We ran rev-vdW-DF2 on the reaction Mo(NH2)(CO)* → Mo(CO)* + NH2* on Mo/N-terminated β-Mo2N(001) and found that its Mo-N bond length in the transition state (breaking bond) is 2.81 angstrom, its imaginary frequency of the transition state (magnitude, rigid slab) is 195 cm⁻¹, its Q_ads^TS (Bader, net) is -0.75 e and its ZPVE correction to the forward barrier height is -0.04 eV.